Simulation summary

WSTe (P-6m2), +3% uniaxial deformation along [1-100] by PET-OMat-S+D3(BJ) (machine-learned potential) -> volume 21 Å³/atom